Simulation summary

When FeTe6O13 (space group P-1, triclinic) is calculated with r2SCAN+U, the magnitude of ms(Fe) with SOC is 3.48 μ_B. We ran r2SCAN+U on GdPuO4 (space group I41/amd, tetragonal) and found that its magnitude of ms(Gd) with SOC is 6.84 μ_B, its magnitude of ms(Pu) with SOC is 2.82 μ_B and its total spin moment M_spin with spin–orbit coupling (SOC) is 9.84 μB per formula unit. We ran r2SCAN meta-GGA on IrPtCu2 (space group R-3m, rhombohedral) and found that its magnitude of ms(Ir) with SOC is 0.00 μ_B and its total spin moment M_spin with spin–orbit coupling (SOC) is 0.00 μB per formula unit. When VAsTe4 (space group C2/m, monoclinic) is calculated with r2SCAN+rVV10, the magnitude of ms(V) with SOC is 1.68 μ_B, the magnitude of ms(Te) with SOC is 0.12 μ_B and the total spin moment M_spin with spin–orbit coupling (SOC) is 1.21 μB per formula unit.